crystal; symmetry; system; functional; remark; result; lab value
NaZnP; P4/nmm; -; HSEsol; -; theoretical band-gap energy 1.74 eV; -
MgCdSe2; P3m1, No. 156; neutral H_i center, relative to the pure elements, supercell of 36 atoms; DFT-PBE; -; formation energy 1.91 eV; -
HfNbZr4Ti2Si8; Pm; -; DFT (LDA); doubtful: it includes the strain energy of another functional's geometry; E_mix (ref. HfZr2TiSi4 and NbZr2TiSi4, both Pm) -4.593 meV/atom; -
pyrite-type RuTe2; -; neutral Ru_Te center, calculated in a cell of 24 atoms; DFT (LDA); -; "net spin magnetic moment per cell 1.929 μB; largest on-site spin moment 0.978 μB"; -
Ge3Si; Imm2, No. 44; neutral Si_Ge center (next to 2 Ge and 2 Si), 32-atom host supercell, Ge-rich regime; DFT-PBEsol; doubtful; formation energy -0.13 eV; -
NiAs-type SnCu; P63/mmc; (10-10) surface, 10.9 Å film; DFT (LDA); -; vacuum work function 4.44 eV; -
Hg4S2SeTe; Cm, No. 8; -; Stillinger-Weber (force field); -; incompressibility 56 GPa; -
cubic ScN; -; -; WC; -; theoretical band-gap energy 0.00 eV; band gap = 0.9 eV
CuAl2SiN4; P-6m2, No. 187; -; PET-MAD-S 1.6 (machine-learned potential); -; second-order elastic constant C44 110.2 GPa; -
(100) chalcostibite CuSbS2 surface; -; 12.0 Å thick; r2SCAN+rVV10; -; E_vac − E_CBM 4.82 eV; CuSbS2 (Pnma): electron affinity = 3.43 eV (XPS)
(0001) β-Ge3N4 surface; P63/m, No. 176; 6.2 Å thick; PBE0@PBE; -; theoretical band-gap energy 2.93 eV; -
(110) zinc-blende HgSe surface; -; 11.1 Å thick; DFT-HSE06; -; theoretical minimum vertical band gap 0.950 eV; bulk HgSe (F-43m): band gap = 0.0 eV (zero-gap material)
AlSe; C2/m, No. 12; two-dimensional (2D) nanosheet, number of layers: 1; DFT (LDA); -; theoretical minimum vertical band gap 2.442 eV; -
Mg3ZnIn2; P-62m; neutral B interstitial, 36-atom cell, from the pure elements; DFT-r2SCAN; doubtful; formation energy 1.63 eV; -
Zr2Ti3N5; R-3m, No. 166; Sn_Ti center (site 1 of 2), site fraction 1/12; DFT-r2SCAN; -; "lattice parameter a 3.121 Å; unit-cell edge length c 38.04 Å; average distance from the dopant site to its 6 nearest neighbors 2.178 Å; atomic volume change ΔΩ/Ω0 1.706 %"; -
9R-ZnS; -; neutral O_i center, 24-atom host supercell, S-rich regime; DFT-PBE; -; formation energy 0.27 eV; -